{"compound": "bare monoclinic HfO2(001)", "system": "F atom (bonded to Mo, and to 2 Hf of the surface) of intact adsorbed MoF6, coverage 0.95 per nm²", "method": "r2SCAN on r2SCAN+rVV10 geometries", "remark": "the surface is metastable, as it has a lower form; partly dissociated, with a bond stretched by over 18%; at best metastable, as a reacted form is lower; a bond of the surface opens", "initial-state Bader charge of F (no core hole) [e]": -0.74, "final-state partial charge on F from Bader analysis, including the charge of the core hole [e]": -0.03, "change in adsorbate Bader electron population from the ground state to the core-hole state (overestimates electron transfer)": 0.19}
{"compound": "GaSb (space group F-43m) doped with Ge to 1.1×10²¹ cm⁻³ (6.25% substitution of Ga)", "system": "ordered neutral dopants, r2SCAN+rVV10 lattice parameters of the pristine host, spin-orbit coupling neglected", "method": "HSE06 on r2SCAN geometries", "remark": "not checked against measurements", "ΔE_VBM (doped minus undoped, host cores aligned) [eV]": -0.057, "remaining spectral weight at the top of the valence band [%]": 99, "proportion of the VBM wavefunction residing on Ge [%]": 1.2, "ΔEC on doping (host-core aligned) [eV]": -0.324, "spectral weight retained by the conduction band edge [%]": 77, "atom-projected weight of Ge at the conduction band edge EC [%]": 9.5}
{"compound": "the reaction Rh(EtCp)(cod)* + O* → Rh(cyclo[C(CHCH3)CHCHCHCH])(cod)* + OH* on Rh(111) precovered with 7.6 O per nm²", "system": "1.57 nm² cell, cod: 1,5-cyclooctadiene", "method": "harmonic transition-state theory on optB88-vdW//rev-vdW-DF2", "remark": "the same calculation in rev-vdW-DF2 missed its lab check on clean surfaces' barriers; includes a transfer of charge that depends on the cell, and is probably overstated; the layer has a lower arrangement that the search missed; the search may have missed a lower arrangement of the layer; a lower minimum lies just before the saddle; may be too fast, as any rise to the separated fragments isn't counted", "log10 of the forward rate constant in s⁻¹ at 200 °C, per site at unit coverages": 6.1, "log10 of the forward rate constant in s⁻¹ at 300 °C, per site at unit coverages": 7.2, "log10 of the forward rate constant in s⁻¹ at 400 °C, per site at unit coverages": 8.1}
{"compound": "surface dissociation step RuCl2(CO)* + * → RuCl(CO)* + Cl* on Al/Ru-terminated RuAl(110)", "method": "optB88-vdW//rev-vdW-DF2", "remark": "the same calculation in rev-vdW-DF2 missed its lab check", "activation barrier relative to the adsorbed reactant [eV]": 0.17}
{"compound": "H/Si(110) at a coverage of one H on every top-layer Si atom", "system": "etch step (*Si)(*SiH)Si(OH)2 + H2O(g) → (*SiH)Si(OH)3 + *SiH (H2O breaking the Si-Si back bond; once the site has reacted with 1 H2O), supercell cross-section 1.25 nm²", "method": "RPBE//r2SCAN+rVV10", "remark": "r2SCAN+rVV10 missed its lab check on barriers", "barrier height ΔE‡ above the adsorbed pre-reaction complex [eV]": 1.23, "relative TS energy (separated reactants = 0) [eV]": 1.03, "ΔE‡_rev [eV]": 2.49, "effective barrier (largest energy rise from an earlier to a later state along the pathway) [eV]": 1.23}
{"compound": "3C-SiC", "space_group": "F-43m", "system": "interstitial Si, 3C polytype, charge +2, spin 1, about C3v symmetry, nucleus: C with 5 Si at 1.83 to 2.01 Å, 1.83 Å from the atom with the most spin, mean of 3 alike", "method": "r2SCAN on HSE06 geometries", "remark": "the ground state is unsure; the cell is far too small for this state; in a test radical the isotropic part was over 25% off the all-electron value", "isotropic ¹³C hyperfine coupling constant [MHz]": 26.5, "axial component b of the carbon-13 hyperfine tensor (A∥ = a + 2b) [MHz]": 0.13}
{"compound": "adsorbate-free W(110) surface", "system": "ordered monolayer of the carboxylic acid C12H22O2 (R-COOH → RCOO* + ½ H2, R = undec-10-enyl), 1-molecule cell, 4.72 molecules/nm²", "method": "rev-vdW-DF2", "remark": "not checked against measurements; a carboxylate has bent over, and binds through its carbon too", "ΔE_rxn per molecule (vs uncoated surface + gas, negative if favourable) [eV]": -3.04, "areal reaction energy ΔE/A (uncoated surface and gas as reference, ΔE < 0 favorable) [eV/nm²]": -14.3}
{"compound": "adsorbate-free Pt(100)", "system": "recoil ejection of Pt from the surface, outermost Pt atom (8 Pt–Pt bonds to the surface) given a recoil energy of 7.418 eV along the outward normal, 1.23 nm² cell, 0 K, single trajectory", "method": "r2SCAN molecular dynamics", "PE gain (t = 214.26 fs) [eV]": 6.38, "PE gain (t = 286.26 fs) [eV]": 6.26}
{"compound": "formation of iPr-amd* and BH2* from BH2N(C(CH3)(NCH(CH3)2))(CH(CH3)2)* on the (111) surface of copper", "system": "iPr-amd: N,N'-diisopropylacetamidinate", "method": "harmonic transition-state theory on rev-vdW-DF2", "remark": "this method missed its lab check on barriers; a lower, chelated state may have been missed", "log10 of the rate constant of the forward reaction in s⁻¹ at 200 °C": 1.0, "log10 of the rate constant of the forward reaction in s⁻¹ at 300 °C": 3.1, "log10 of the rate constant of the forward reaction in s⁻¹ at 400 °C": 4.6}
{"compound": "[Zr(C4H4O5)(OH)2(H2O)2](aq)", "system": "pentagonal bipyramidal, singlet, ligand bound by 1 alcohol OH and 2 carboxyl O, protonated at coordinated alcohol O; ligand, in any protonation state: L-malate", "method": "B3LYP-D4/C-PCM with 12 explicit outer waters", "average Zr–O(carboxyl) bond length [Å]": 2.194, "average zirconium–alcohol OH bond length [Å]": 2.277, "average Zr–OH bond length [Å]": 2.024, "average Zr–OH₂ bond length [Å]": 2.298, "number of solute–outer water hydrogen bonds with the solute as donor": 6, "number of H-bonds accepted by the solute from the outer waters": 6}
{"compound": "amorphous oxide with a metal composition of In:Ga:Zn = 2:3:1", "system": "O atom (neighbours Ga at 1.86 Å (which has 3 O), Ga at 1.87 Å (4 O), In at 2.18 Å (5 O); 2.92 Å from the defect) at an O vacancy with one H 2.3 Å away (charge 0; as H on metal; the missing O was bonded to 2 Ga and 1 Zn; the metals nearest to the vacant site are Ga at 1.6 Å, Zn at 2.6 Å, Ga at 2.9 Å, Zn at 3.4 Å and Ga at 3.4 Å)", "method": "r2SCAN meta-GGA", "remark": "a learned potential made the glass; this form is never the stable one in HSE06", "atomic s spin population ρs in the PAW sphere [electrons]": 0.009, "atomic p spin population (PAW sphere) [electrons]": 0.053}
{"compound": "a bilayer of GaSe-type Ga2SSe (Se-Ga-Ga-S from the bottom) on SnS2 in AbC CaaC stacking", "system": "sites lettered from the bottom, anions in capitals, strained to a common lattice", "method": "HSE06-D3(BJ) on r2SCAN+rVV10 geometries", "remark": "not checked against measurements; sensitive to the layer spacing, which this method didn't relax", "energy relative to AbC AbbA stacking [meV per unit cell]": 106.99}
{"compound": "free-standing ZrO2 slab (parent phase: polar orthorhombic Pca21, orientation: (001), cation layers: 6)", "system": "polar c axis, 1 O²⁻ moved from the negative face to the positive face per 1×2 surface supercell of 53 Å²", "method": "HSE06 on r2SCAN+rVV10 geometries", "remark": "not checked against measurements; it may have no barrier to the lower form; only metastable", "surface energy γ (mean of both faces) [J m-2]": 1.71, "energy above the bulk monoclinic (P21/c) polymorph [meV per cation]": 537.4, "vacuum level on the side the polarization points toward minus that on the opposite side [eV]": -0.53}
{"compound": "beta-molybdenum disilicide", "space_group": "P6222", "system": "Pd interstitial defect (Pd_i)", "method": "HSE06 hybrid DFT", "remark": "this charge state isn't settled", "dNN(Pd–Si) at q = 0 [Å]": 2.14, "dNN(Pd–Si) at q = -2 [Å]": 2.14}
{"compound": "BBr2(ads) on Mo(111)", "method": "optB88-vdW//rev-vdW-DF2", "remark": "the same calculation in rev-vdW-DF2 missed its lab check; some starts fell apart, so it may be short-lived", "formation energy taking HBr(g), BH3(g) and H2(g) as reference states [eV]": -3.49}
{"compound": "amorphous ternary oxide containing indium and gallium in a mole ratio of 3 to 1", "system": "Ga atom (bonded to 4 O; 3.43 Å from the defect) at an O vacancy holding one H (charge +1; as H on metal; the missing O was bonded to 2 In and 2 Ga; nearest metals Ga at 1.9 Å, In at 2.3 Å, Ga at 2.4 Å, In at 2.5 Å and Ga at 3.4 Å)", "method": "r2SCAN meta-GGA", "remark": "not checked against measurements; a learned potential made the glass; the structure isn't a minimum in HSE06; includes a lasting rearrangement of the glass; without the cell's charged background, about 0.2 eV higher per unit of positive charge; with the core hole its sign may differ", "Ga 1s binding energy shift in the initial-state approximation, relative to the Ga mean in the pristine film [eV]": 0.43, "initial-state Ga 1s core-level shift (CLS) from the same atom's binding energy in the pristine structure [eV]": 0.16}
{"compound": "Co on Hf's site in free-standing monolayer 1T-HfSe2", "method": "HSE06 hybrid DFT", "remark": "such sites, shapes and spins missed their lab check", "net magnetic moment from spin at q = 0 [μ_B]": 3, "minimum Co–Se distance for defect charge 0 [Å]": 2.43, "Bader charge on Co (q = 0) [e]": 0.86, "net magnetic moment from spin at q = -1 [μ_B]": 2, "minimum Co–Se distance for defect charge -1 [Å]": 2.52, "Bader charge on Co (q = -1) [e]": 0.88}
{"compound": "SiH2CH3 adsorbed on Ni-terminated δ-Ni2Si(100) (axes b < a < c) precovered with 7.6 CH3 per nm²", "system": "1.05 nm² cell", "method": "rev-vdW-DF2", "remark": "the surface itself rearranges; the layer rearranges into a higher form than its reference, and a lower one may exist; the search may have missed a lower arrangement of the layer", "d(Si_ads–Ni_surf), shortest [Å]": 2.27, "d(H_ads–Ni_surf), shortest [Å]": 1.62, "longest C-H bond length in the adsorbate [Å]": 1.10, "C–Si bond distance in the adsorbate [Å]": 1.89, "longest Si-H bond length in the adsorbate [Å]": 1.66}
{"compound": "gallium arsenide", "system": "Ti substituting for Ga (Ti_Ga), charge -1, spin 1, about Td symmetry, nucleus: Ga with 4 As at 2.42 to 2.47 Å, 4.03 Å from the atom with the most spin, mean of 12 alike", "method": "PBEsol on HSE06 geometries", "remark": "the isotropic part lacks core polarization", "Fermi contact term for ⁶⁹Ga [MHz]": 81.4, "axial hyperfine coupling constant b of ⁶⁹Ga (with A∥ = a + 2b) [MHz]": 0.86}
{"compound": "Mg on Ga's site near the interface of Si3N4 on the polar faces of Al0.25Ga0.75N", "system": "3.1 Å into the Al0.25Ga0.75N from interface 1, the metal face, (0001), of Al0.25Ga0.75N against Si3N4", "method": "TASK", "remark": "one site in one model; shallow levels aren't counted", "stable charge from the valence band maximum to the conduction band minimum of Al0.25Ga0.75N [e]": -1}
{"compound": "Si3Ge in the P-4m2 structure with 2.08% substitution of Si by Mn (7.5×10²⁰ cm⁻³)", "system": "chemically ordered alloy, neutral supercell dopants, site coordinated by 2 Si + 2 Ge, host r2SCAN lattice constants, mm2 site symmetry, SOC neglected", "method": "TASK on r2SCAN geometries", "remark": "not checked against measurements; another form is close in energy, and other methods may prefer it; its carriers are neither clearly free nor bound; the valence band edge is ill-defined", "majority-spin VB edge shift (doped − undoped), lowest split level [eV]": -0.675, "spectral weight w of the lowest-lying sublevel of the majority-spin valence-band edge [%]": 14, "change in energy with doping of the next-to-lowest level split from the top of the valence band, for majority spin [eV]": -0.527, "spectral weight of the second-lowest VBM-derived level (majority spin) [%]": 19, "change in energy on doping of the third-lowest level split from the valence band edge, majority spin [eV]": 0.414, "majority-spin spectral weight of the third-lowest split valence-band-edge level [%]": 34}
{"compound": "decomposition CH3CH* → CH3* + CH* on θ-CuAl2(101) with Al/Cu termination", "method": "r2SCAN+rVV10//rev-vdW-DF2", "remark": "not checked against measurements", "reaction energy relative to isolated adsorbed species, without coadsorbate interactions [eV]": 0.06}
{"compound": "one extra Y atom in porous carbon-doped silicon oxide (SiCOH) with two methyl groups for each three Si", "system": "Fermi energy at midgap", "method": "r2SCAN+rVV10 on r2SCAN geometries", "remark": "not checked against measurements; the glass is a bond-switching model; a higher charge may be more stable", "most stable charge state [e]": 1}
{"compound": "*Ta(CH3O)4(NH) + *H → *Ta(CH3O)3(NH) + *CH3OH step over N-terminated ε-phase TaN(10-11)", "method": "harmonic transition-state theory on r2SCAN+rVV10//rev-vdW-DF2", "remark": "the same calculation in rev-vdW-DF2 missed its lab check on barriers; only an estimate, as no saddle converged", "log10 of the forward rate constant in s⁻¹ at 200 °C, per site at unit coverages": 1.1, "log10 of the forward rate constant in s⁻¹ at 300 °C, per site at unit coverages": 3.7, "log10 of the forward rate constant in s⁻¹ at 400 °C, per site at unit coverages": 5.5, "log10 kb (s⁻¹ per site, unit coverages) at 300 °C": 9.2}
{"compound": "InGaZnO4 (amorphous)", "system": "O atom (bonded to 3 In and 1 Zn; 3.88 Å from the defect) at an O vacancy holding one H (charge -1; as H on metal; the missing O was bonded to 2 In and 2 Zn; nearest metals Zn at 1.8 Å, Zn at 2.0 Å, In at 2.1 Å, In at 2.6 Å and Zn at 3.8 Å)", "method": "r2SCAN meta-GGA", "remark": "such values missed their lab check; a learned potential made the glass; it may ionize in a larger cell; metals trap two of the electrons, and in HSE06 such forms are almost never as stable as charge +1", "¹⁷O C_Q [MHz]": -2.21, "quadrupolar asymmetry parameter ηQ": 0.56}
{"compound": "trinickel silicide", "space_group": "Pm-3m", "system": "Re substituting for Ni (Re_Ni)", "method": "RPBE on r2SCAN geometries", "remark": "not checked against measurements", "solution energy of Re relative to bulk Re and bulk Ni [eV]": 1.50}
{"compound": "amorphous ternary oxide containing indium and gallium in a mole ratio of 1 to 5", "system": "O atom (bonded to 1 In and 2 Ga; 2.37 Å from the defect) at an O vacancy holding one H (charge +1; as H on metal; the missing O was bonded to 3 Ga; nearest metals Ga at 1.5 Å, Ga at 1.9 Å, Ga at 3.4 Å, Ga at 3.6 Å and Ga at 3.6 Å)", "method": "r2SCAN meta-GGA", "remark": "not checked against measurements; a learned potential made the glass; includes a lasting rearrangement of the glass; without the cell's charged background, about 0.2 eV higher per unit of positive charge; with the core hole its sign may differ", "O 1s binding energy shift in the initial-state approximation, relative to the O mean in the pristine film [eV]": 0.12, "initial-state O 1s core-level shift (CLS) from the same atom's binding energy in the pristine structure [eV]": 0.17}
{"compound": "polar orthorhombic (Pca21) ZrO2 with Al on 6.25% of the cation sites and H on 3.12% of the anion sites", "system": "stress-free, one quasi-random Zr30Al2O62H2 cell", "method": "DFT-LDA", "mean static dielectric constant at fixed strain": 24.8, "static dielectric constant along the long a axis at fixed strain": 20.5, "static dielectric constant along b at fixed strain": 26.6, "clamped static relative permittivity along the polar axis c": 27.4}
{"compound": "germanium telluride", "space_group": "R3m", "system": "polar rhombohedral, pulled along [2-1-13], all other stress components relaxed to zero", "method": "RPBE", "remark": "the same calculation in r2SCAN missed its lab check; the functionals may not fail in the same way", "ideal strength in tension (first peak of the true stress vs. strain curve) [GPa]": 0.72}
{"compound": "aluminum", "space_group": "Fm-3m", "system": "kink in a densely packed, square-faceted step of type A on the (111) facet, unreconstructed, from vicinal (659), kink spacing 9.9 Å, terrace width 9.4 Å, averaged over Al atoms with coordination number 10 (cutoff 3.41 Å)", "method": "DFT (PBEsol)", "atomic shift from the bulk-truncated position perpendicular to the vicinal plane (positive toward the vacuum) [Å]": 0.15, "mean signed deviation of bond lengths from their bulk values [%]": 0.9}
{"compound": "amorphous ternary oxide containing indium and gallium in a mole ratio of 2 to 1", "system": "O atom (neighbours Ga at 1.86 Å (which has 4 O), In at 2.12 Å (6 O), In at 2.14 Å (5 O); 2.58 Å from the defect) at interstitial H (charge -1; as H on metal; nearest metals In at 1.8 Å, In at 1.8 Å, Ga at 3.0 Å, Ga at 3.1 Å and In at 3.3 Å)", "method": "r2SCAN meta-GGA", "remark": "such values missed their lab check; a learned potential made the glass; usually not the lowest form at this charge", "¹⁷O C_Q [MHz]": 4.39, "quadrupolar asymmetry parameter ηQ": 0.13}
{"compound": "amorphous Hf2Si2O5N2", "system": "reaction Hf-N + H2 → Hf-H + H-N of one molecule with one Hf-N bond, at one 2.05 Å bond picked for a low product, with the attacked Hf bonded to 3 N and 3 O, and the leaving N to 1 Si and 2 Hf at angles of 116° and 130° to the bond, in the product", "method": "r2SCAN+rVV10", "remark": "a learned potential made the glass; other bonds change too; the attacked bond doesn't fully break", "internuclear distance r between the attacked hafnium and the leaving nitrogen [Å]": 2.24, "Hf···H separation of the attacked centre and the guest molecule's attacking atom [Å]": 2.14, "attacking hydrogen–transferred hydrogen separation [Å]": 2.19, "distance between the leaving-group nitrogen and the transferring hydrogen [Å]": 1.04}